Computed values

Crystal	Symmetry	System	Method	Remark	Result
dissociation of adsorbed NH₃ to adsorbed NH₂ and H on Ir(111) with 3.1 preadsorbed acetylacetonate ligands per nm²	-	1.61 nm² cell, acac: acetylacetonate	rev-vdW-DF2	this method missed its lab check on clean surfaces' barriers; the layer has a lower arrangement that the search missed; the layer rearranges into a lower form than its reference; the search may have missed a lower arrangement of the layer; the clean surface's cell may differ in width	ΔΔE_TS (covered − clean, each vs. gas phase) 0.37 eV
adsorbate-free AlN(101̄0)	-	etch step *AlBr + HBr(g) → *AlBr-Br + H (on 1 N) (HBr splitting its H-Br bond; once the site has reacted with 1 HBr), 0.93 nm² surface cell	rev-vdW-DF2//r2SCAN+rVV10	not checked against measurements; a barrierless path may exist	activation barrier (from an intermediate) 0.19 eV; relative TS energy (separated reactants = 0) -0.70 eV
orthorhombic HfO₂	Pca2₁	v_O–v_O pair, energetically preferred configuration in each charge state	r2SCAN	the pair may not be bound; a doubtful electronic state; its two charges lie on unlike sites or axes; not checked against measurements	ε(4+/2+) − E_v 2.90 eV; pressure coefficient of the (+4/+2) transition level relative to the valence band maximum -4 meV/GPa; pressure coefficient of E_C − ε(+4/+2) 15 meV/GPa
a-In–Ga–Zn–O with cation ratio In:Ga:Zn = 1:3:2	-	O atom (neighbours Ga at 1.86 Å (which has 4 O), Zn at 1.94 Å (4 O), Zn at 1.94 Å (4 O), In at 2.40 Å (4 O); 3.03 Å from the defect) at an O vacancy (charge +1; the missing O was bonded to 2 In and 1 Ga; nearest metals In at 1.6 Å, In at 2.3 Å, Ga at 2.8 Å, Zn at 3.3 Å and Ga at 3.4 Å)	HSE06 on r2SCAN geometries	a learned potential made the glass; this form is never the stable one in HSE06	s-like net spin within the atom's PAW radius 0.006 electrons; p-orbital spin population in the atom's PAW sphere 0.048 electrons
bare Ru(0001) surface	-	(cyclopentadienyl)tris(dimethylamido)hafnium adsorbed on a full inhibitor layer of pyridine (bound by pyridine → pyridine*; 2.5 per nm²), less one molecule per cell,, 1.57 nm² supercell	optB88-vdW//r2SCAN+rVV10	not checked against measurements	adsorption energy of the intact molecule, negative when bound -1.67 eV
polar o-ZrO₂ with 3.12% of the cations replaced by Ca and 1.56% of the O sites left vacant as compensation	-	in-plane cell vectors of the polar phase's (001) plane scaled by +3% biaxial strain, own orientation of lowest energy, one special quasi-random Zr₃₁CaO₆₃ cell	PBEsol	not checked against measurements	short lattice constant of the pseudocubic cell 4.962 Å; b_pc (a_pc ≤ b_pc ≤ c_pc) 5.206 Å; maximum pseudocubic lattice parameter 5.417 Å
a-In–Ga–Zn–O with cation ratio In:Ga:Zn = 5:1:3	-	O atom (bonded to 1 Ga and 2 Zn; 3.67 Å from the defect) at interstitial H (charge +1; as a hydroxyl; nearest metals Zn at 2.2 Å, Ga at 2.4 Å, In at 2.5 Å, In at 2.8 Å and In at 2.9 Å)	HSE06 on r2SCAN geometries	such values missed their lab check; a learned potential made the glass	C_Q (e²qQ/h) of ¹⁷O 5.52 MHz
magnesium and zirconium co-doped zinc blende GaN, 16.7 at.% Mg and 16.7 at.% Zr on the cation sublattice	-	fully relaxed Ga₃₂Mg₈Zr₈N₄₈ supercell, one special quasi-random structure	HSE06 on r2SCAN+rVV10 geometries	this method missed its lab check	calculated band gap (counting any defect levels) 3.15 eV
GaN	-	point defect Hᵢ, energetically preferred configuration in each charge state	r2SCAN	not checked against measurements	relaxation volume ΔV_rel of the +1 charge state, Fermi energy at the valence band edge 7.1 Å3; relaxation volume in charge state +1 with the Fermi level at the conduction band minimum 12.8 Å3; change in formation energy per unit tensile biaxial strain in the (001) plane for charge state +1 with the Fermi level at the valence band maximum -121 meV/%; dE^f/dε under [100] uniaxial tension, charge state +1, E_F = E_V -41 meV/%
gaseous Hf(NMe2)3(OH)	-	name: tris(dimethylamido)(hydroxo)hafnium	ωB97X-D3(BJ)	-	energy of zero-point vibrations 6.997 eV
bare Mo(110) surface	-	reaction AcOH → C2H3O* + O* + H* (in which further bonds part too; AcOH = acetic acid), 1.12 nm² surface unit cell, gas-phase pressure of 10 Pa	transition-state theory on rev-vdW-DF2//r2SCAN+rVV10	this method missed its lab check on sticking probabilities; other bonds change too; the adsorbed molecule has a nearly broken bond	common logarithm of the net per-site reaction rate in s⁻¹ at 150 °C, competition from other reactions ignored 4.5; common logarithm of the net per-site reaction rate in s⁻¹ at 250 °C, competition from other reactions ignored 4.5; common logarithm of the net per-site reaction rate in s⁻¹ at 350 °C, competition from other reactions ignored 4.4; common logarithm of the net per-site reaction rate in s⁻¹ at 450 °C, competition from other reactions ignored 4.4
gaseous Sn(dmamp)2	-	name: bis(1-dimethylamino-2-methyl-2-propoxo)tin	ωB97M-V//ωB97X-D3(BJ)	not checked against measurements; the ion is at best metastable	adiabatic EA (anion rearranges during geometry optimization) -0.21 eV; anion VDE (rearranged anion structure) 1.09 eV